Formula, Case, Method, Remark, Result
B2 ruthenium aluminide, Re(Ru) defect, r2SCAN, not checked against measurements, isotropic elastic dipole (positive for lattice expansion) 3.0 eV
c-silicon, "Te(Si) defect, in its lowest form at each charge", r2SCAN, -, isotropic elastic dipole in charge state +2 with the Fermi level at the VBM (positive for lattice expansion) 8.5 eV